1. aluminum nitride (AlN), point defect Au_Al, charge +1, spin 3/2, about C3v symmetry, nucleus: N with 4 Al at 1.89 to 1.93 Å, 3.07 Å from the atom with the most spin: r2SCAN on HSE06 geometries quadrupole coupling eQVzz/h of ¹⁴N 0.18 MHz, net spin on the atom (in its Voronoi cell) 0.036 electrons